DFT (PBEsol) run on RuCoCu, slab cut parallel to the (10-10) plane, about 9 Å thick, with Pd for the outermost Cu finished: density of electronic states g(E) within roughly 0.2 eV on either side of the Fermi level = 1.271 states/eV per atom, spin polarization around the Fermi energy = -0.09 %, largest single-site spin moment (m_max) = 1.712 μ_B